Computed values

Crystal, Symmetry, Case, Functional, Remark, Result
beta-silicon nitride, P6₃/m, "point defect Siᵢ, in the q = +2 charge state", DFT (r2SCAN), -, Bader charge of N (one atom 2.8 Å from the defect's centre) -2.30 e; Bader charge of N (one atom 2.9 Å from the defect's centre) -2.29 e; Bader charge of N (one atom 3.0 Å from the defect's centre) -2.29 e; Bader charge of Si (one atom 3.0 Å from the defect's centre) 3.08 e; Bader charge of Si (mean over 2 atoms 3.1 Å from the defect's centre) 3.08 e; Bader charge of N (one atom 3.1 Å from the defect's centre) -2.30 e
AlN(0001) with 0.75 ML NH₂ and 0.25 ML NH₃ together capping every top Al atom, -, "surface N atom (bonded to 2 H and Al, and to Al of the adsorbate; accepting an H bond from N, donating 2 H bonds to N; 0.1 Å above the adsorbate-free surface's top heavy atom) beside intact adsorbed AlMe2Cl, adsorbed at a surface density of 1.00 × 10¹⁴ per cm²", r2SCAN on r2SCAN+rVV10 geometries, the slab has an unscreened polarization field, "Bader charge of N (ground state) -1.78 e; Bader charge of N (with the core hole, counting its charge) -1.51 e"
(101) surface of α-cristobalite SiO₂ with a single-silanol density of 4.9 nm⁻², -, "N atom (in a molecule with no bond to the surface; bonded to 3 H; accepting an H bond from O, donating an H bond to O) of intact adsorbed NH3, adsorbed at a surface density of 0.61 × 10¹⁴ per cm²", r2SCAN on r2SCAN+rVV10 geometries, -, "Bader charge of N (ground state) -1.26 e; Bader charge of N (with the core hole, counting its charge) -1.25 e; adsorbate's gain of Bader electrons with the core hole (which overstates the charge transfer) 0.12"
wurtzite gallium nitride, P6₃mc, "Nᵢ–B_Ga pair, in the q = -1 charge state", DFT (r2SCAN), -, Bader charge of N (one atom 0.7 Å from the defect's centre) -1.35 e; Bader charge of N (one atom 1.8 Å from the defect's centre) -1.72 e; Bader charge of N (one atom 2.0 Å from the defect's centre) -1.15 e; Bader charge of N (mean over 2 atoms 2.1 Å from the defect's centre) -1.70 e; Bader charge of Ga (one atom 2.3 Å from the defect's centre) 1.65 e; Bader charge of Ga (mean over 2 atoms 2.9 Å from the defect's centre) 1.65 e